Simulation summary

When the Hᵢ defect in rhombohedral PtSi₆₄ (R3̄m) is calculated with DFT (r2SCAN), the change of the cell's net moment with one H atom added is 0.00 μB.
We ran r2SCAN+rVV10 on the tetragonal KSrTa₂O₆ (100) surface (P4/mmm) and found that its surface energy is 1.40 J/m2.